Calculated properties

At the RPBE//rev-vdW-DF2 level, CF3CHO* → CF3CO* + H* on Ir(111) precovered with 2.9 I/nm² (simulation cell of 1.03 nm² in the surface plane) (remark: not checked against measurements) shows a ΔrE for separately adsorbed species of -0.42 eV.

At the DD-r2SCAN + one-dimensional multiphonon theory with HSE06 coupling level, C_i in monoclinic ZrO2 (N↑ − N↓ equivalent to 1 μB at q = +3 and 0 μB at q = +2, higher-lying local minimum at q = +2) (remark: one charge is never the lowest (negative U); other routes probably dominate; such values missed their lab check badly, and real capture can be far faster) shows an electron capture cross section by direct multiphonon emission at 300 K for the defect in charge state +3 of 4.1e-16 cm².

At the RPBE + transition-state theory with r2SCAN vibrations level, ReAl6 (Cmcm, No. 63) (ideal stoichiometry) (remark: the same calculation in r2SCAN missed its lab check on diffusion in compounds; a lower path may exist) shows a diffusion activation energy Q of Al along [010] for net transport, not tracer diffusion, at 300 °C of 1.61 eV, a lg D of Al parallel to b at 100 °C, mass-transport diffusivity rather than tracer diffusivity, D in cm² s⁻¹ of -23.7, a lg D of Al parallel to b at 300 °C, mass-transport diffusivity rather than tracer diffusivity, D in cm² s⁻¹ of -16.1 and a lg D of Al parallel to b at 400 °C, mass-transport diffusivity rather than tracer diffusivity, D in cm² s⁻¹ of -14.0.

According to B3LYP-D4/C-PCM, the Si(GeH3)3-OH cluster model of SiGe at the second transition state of Si–O cleavage by F⁻(aq) (3 further explicit waters, etchant at 1 mol/L, associative path; at this point: Si-O breaks and 2 H transfers) has a Si–O distance to the leaving group of 2.546 Å and an abs(ν_imag) of 899 1/cm.